Calculated properties

thermal ALD of CuAl2 on Al/Cu-terminated θ-CuAl2(101) from Cu(dmap)2, then AlH3(N(CH3)3) (doses: 10 Pa for 2 s then 100 Pa for 10 s, with 5 s purges, dmap: 1-dimethylamino-2-propoxide) was studied in a mean-field microkinetic model on optB88-vdW//rev-vdW-DF2 (worse than guessing on published processes) (remark: this model missed its lab check; the precursor already loosens a ligand as it lands; the model has no sink for the precursor's carbon, so any that stays limits growth; some by-products' volatility is assumed; saturation is unsure, as dense layers rebuild the surface; the cycles deposit an excess of the co-reactant's metal, off the film's composition, with solid Al2O3 favoured; the co-reactant alone keeps depositing its own metal; not yet steady), where its net growth per cycle (GPC) of Al at 200 °C equals 780 atoms/nm², its net growth per cycle (GPC) of Cu at 200 °C equals 1.4 atoms/nm², its net growth per cycle (GPC) of Al at 400 °C equals 1e+06 atoms/nm² and its net growth per cycle (GPC) of Cu at 400 °C equals 1.5 atoms/nm².